## bare, unpassivated (001) surface of the C54 polymorph of TiSi2, surface Ti atom (bonded to H and 8 Si, and to C of the adsorbate; level with the adsorbate-free surface's top heavy atom) beside intact adsorbed dicobalt hexacarbonyl tert-butylacetylene, coverage 0.64 per nm²
r²SCAN+rVV10 results
remark: the thin slab distorts; the surface is metastable, as it has a lower form; partly dissociated, with a bond stretched by over 18%
Ti-H bond distance: 2.07 Å
length of the shortest titanium–silicon bond: 2.55 Å
max. Ti-Si bond distance: 2.96 Å
interatomic distance of the Ti-C bond (substrate to adsorbate): 2.04 Å

## bare (0001)-oriented titanium surface, surface Ti atom (bonded to H and 9 Ti; level with the adsorbate-free surface's top heavy atom; one of 4 alike) beside the adsorbed product of the step H2 → H* + H* (H2 dissociates at a bond to H), coverage 0.84 per nm²
r²SCAN+rVV10 results
remark: the product may have lower forms
Ti-H bond distance: 1.97 Å
lower end of the Ti–Ti bond-length range: 2.78 Å
longest Ti–Ti bond: 2.96 Å